Simulation summary

When the carbon-yttrium pair (C_O–Y_Al) in sapphire (Al2O3) (lowest-energy configuration for each charge state) is calculated with HSE06 (remark: not checked against measurements), the relaxation volume (charge state -1, electron reservoir at the VBM) is 20.1 Å3 and the ΔV_rel (q = -1, EF = EC) is 11.9 Å3.

We ran r2SCAN+rVV10 on one Sr atom on defect-free freestanding single-layer 1H-MoS2 (at the site with the largest binding energy) (remark: the spin state depends on the k-mesh) and found that its Hirshfeld spin moment of Sr is 0.47 μB and its total magnetisation is 2 μB.

When the band of the symmetric stretch of H bonded to two Si (one mode per cell) at the reacting site after the step Si2H6(g) → Si2H5* + H* (at the two atoms of one dimer (bare Si and bare Si)) on clean Si0.75Ge0.25(001)(2×1) (simulation cell of 2.4 nm²) is calculated with r2SCAN+rVV10 (remark: not checked against measurements; the product may have lower forms), the out-of-plane IR intensity per cell is 14 km/mol.

When the reaction Ru(C2H5)Cp(CO)2* + O* → Ru(C2H5)(CO)2* + cyclo[CH(O)CHCHCHCH]* on Ru(10-15) precovered with 5.9 O per nm² (A = 1.69 nm²) is calculated with optB88-vdW//rev-vdW-DF2 (remark: the same calculation in rev-vdW-DF2 missed its lab check on clean surfaces' barriers; the layer rearranges into a higher form than its reference, and a lower one may exist; the barrier may be far too high, as the path may not begin at the reactant's lowest pose; the search may have missed a lower arrangement of the layer; a lower path, on which other bonds change too, may exist; the barrier may be too low, as DFT didn't follow the whole path; a lower path may have been missed; DFT didn't follow the whole path), the activation energy relative to the separately adsorbed reactants is 2.35 eV.

We ran r2SCAN + transition-state theory with a kT/h prefactor on regular Ge–Ge bond near the Ge(001)/GeO2 interface (1.1 Å into the Ge from interface 1, total charge 0, reaction: Ge-Ge + HCl → Ge-Cl + H-Ge) (remark: one path at one site in one model; may include a change elsewhere in the stack; an end point may not be fully relaxed; the path dips below its end; not checked against measurements) and found that its log10(k_reverse [s⁻¹]) at 125 °C, incl. ZPE is 7.1 and its log10(k_reverse [s⁻¹]) at 400 °C, incl. ZPE is 9.7.

When the reaction H2O(g) → OH* + H* (dissociative adsorption) at two atoms of one trimer (bare As and bare As) on bare GaAs(111)B surface in its (2×2) phase (surface supercell of 1.66 nm²) is calculated with HSE06-D3(BJ)//r2SCAN+rVV10 (remark: r2SCAN+rVV10 missed its lab check on barriers; other bonds change too), the activation energy for the back reaction is 0.51 eV.

We ran LDA on Zn/W co-substituted Pca2₁ Hf0.5Zr0.5O2 (Zn on 6.25% of cation sites, W on 6.25% of cation sites) (zero pressure, single Hf14Zr14Zn2W2O64 SQS realization, lowest switching path found with all atoms free to move independently, 32 f.u.) (remark: not checked against measurements) and found that its polarization reversal barrier is 24.0 meV per formula unit.

When Cl_O in amorphous Ga-Zn oxide (Ga:Zn = 5:1) (averaged over sites) is calculated with HSE06 (relaxed in HSE06) (remark: a learned potential made the glass; not checked against measurements), the Fermi level, counted upwards from the conduction band minimum, at which the ion takes two electrons and parts into a neutral O vacancy and a distant ion (charge +1) is -0.41 eV.

We ran BEEF-vdW on rev-vdW-DF2 geometries on an ordered monolayer of the carboxylic acid C8H8O2 (R-COOH → RCOO* + H*, R = benzyl, H* on a surface anion) on bare m-ZrO2(-111) surface (areal density 4.51 nm⁻², 2-molecule supercell) (remark: this kind of calculation missed its lab check; such changes were mostly too negative) and found that its coating-induced work function change Δφ from the vacuum level shift under flat-band conditions is -0.64 eV.

When an O atom (bonded to 3 In at 2.05 to 2.17 Å) in amorphous In2O3 (quenched sample no. 5, free of defects) is calculated with r2SCAN with semicore states (remark: such values missed their lab check; a learned potential made the glass), the ¹⁷O quadrupolar coupling constant C_Q is 5.32 MHz.

We ran HSE06 on the fluorine-lithium pair (F_O–Li_Ga) in monoclinic Ga2O3 (charge +1, spin 1, on the Ga site with 4 O at a mean 1.84 Å and the O site with 3 Ga at a mean 1.91 Å, about Cs symmetry, nucleus: Ga with 6 O at 1.93 to 2.07 Å, 2.01 Å from the atom with the most spin, mean of 2 alike) (remark: the isotropic part lacks core polarization) and found that its A_iso(⁶⁹Ga) is -28.6 MHz and its axial hyperfine coupling constant b of ⁶⁹Ga (with A∥ = a + 2b) is -0.27 MHz.

When V_Ga near the interface of Si3N4 on the polar faces of Al0.25Ga0.75N (3.9 Å into Al0.25Ga0.75N from interface 2, N-polarity (000-1) face of Al0.25Ga0.75N touching Si3N4, 4 bonds to N) is calculated with HISS (remark: one site in one model; a nearby site is lower; a lower state of another sort isn't counted; the same calculation in HSE06 missed its lab check), the disproportionation energy U_eff for 2 D^q → D^(q+1) + D^(q−1), q = 0 is 0.63 eV.